## CaCo2Sb2 (space group I4/mmm)
HSE06 results
remark: doubtful: it includes the strain energy of another functional's geometry
E_f: -0.3 eV atom⁻¹

## In2BP3 (space group I-4m2, #119)
PBEsol results
E_f: 0.0 eV atom⁻¹

## Te2As2S (space group P-1)
r2SCAN+D3(BJ)-ATM results
E_f: 0.0 eV atom⁻¹

## TiTa4C5 (space group Immm, #71)
r2SCAN results
E_f: -0.8 eV atom⁻¹

## Sc2Pd8Zn2In3Ga (space group Immm)
r2SCAN results
E_f: -0.7 eV atom⁻¹

## MnCuBaSe3 (space group Cmcm, #63)
MACE-MPA-0 (machine-learned potential) results
E_f: -0.9 eV atom⁻¹

## Ag3SiTe4 (space group I-42m)
MACE-MPA-0 (machine-learned potential) results
E_f: -0.1 eV atom⁻¹

## AgP2F12 (space group P-1, #2), 2D sheet, 1 monolayer
vdW-DF3-opt2 results
remark: doubtful: it includes the strain energy of another functional's geometry
E_f: -2.3 eV atom⁻¹

## ordered Rb0.75K0.25InSbH (space group R3m, #160)
HSE06 results
E_f: -0.3 eV atom⁻¹

## VSc2AsO8 (space group I-4m2, #119)
LDA results
remark: doubtful: it includes the strain energy of another functional's geometry
E_f: -2.9 eV atom⁻¹

## V2Sn3Se10 (space group C2/m), sheet, 1 layer
rVV10 results
E_f: -0.3 eV atom⁻¹

## CuNiYMg (space group F-43m, #216)
r2SCAN results
E_f: -0.2 eV atom⁻¹

## Ag2In4BiSbTe4 (space group C222)
BEEF-vdW results
E_f: -0.2 eV atom⁻¹

## MoVS3Se (space group Pm), sheet, 1 layer
r2SCAN+D3(BJ)-ATM results
E_f: -0.9 eV atom⁻¹

## SnZnAu2Sr (space group I-4m2, #119)
SG4 results
remark: doubtful: it includes the strain energy of another functional's geometry
E_f: -0.5 eV atom⁻¹

## Ru3WSi2 (space group P4/mmm, #123)
PET-OMat-S (machine-learned potential) results
E_f: -0.4 eV atom⁻¹